Simulation summary

Li3FeAl2O6 (#122) was studied in r2SCAN+U, where its calculated direct gap Eg^dir equals 3.71 eV.

Within r2SCAN meta-GGA, the (331) Pd6Hg2B surface (#225) is found to have an electron work function of 4.46 eV.